First-principles data

| formula | symmetry | system | theory | longest distance from In to its first shell of neighbours [Å] | strain normal to the (001) plane [%] |
|---|---|---|---|---|---|
| Cu₃Ni₃In₂Sb₂ | Pmm2, No. 25 | (001)-plane biaxial strain: -3.6% | DFT (PBEsol) | 2.885 | 4.235 |